Calculated properties

When Zn substituting for Li in NaLiPo [P4/nmm] (1 in 8) is calculated with r2SCAN, the lattice constant a is 4.647 Å, the lattice constant c is 7.616 Å, the mean distance from the doped site to its 4 nearest neighbours is 2.948 Å and the change in volume per atom is 1.253 %.
We ran r2SCAN on La4Ir4Zn3Pd [P2/m] and found that its volume is 19.2 Å³/atom.